formula & space group & theory & average distance from the Si site to its 6 nearest neighbors [Å] \\
\hline
Si$_{3}$GeO$_{8}$ & C2/m & PBE & 1.805 \\
HfZrSi$_{2}$O$_{8}$ & C2/m & PBE & 1.857 \\
H$_{2}$CdSiO$_{4}$ & Pm & PBEsol & 1.834 \\
MgSiTa$_{2}$O$_{8}$ & P2 & PBEsol & 1.811 \\
HfZr2SiO8 & Cm & r²SCAN & 1.849 \\
SiVN$_{2}$F$_{2}$ & Pm & PBEsol & 2.107 \\
CoNiSiS4 & Cm & PBEsol & 2.303 \\
HfSi$_{2}$GeO$_{8}$ & P2/m & PBE & 1.833 \\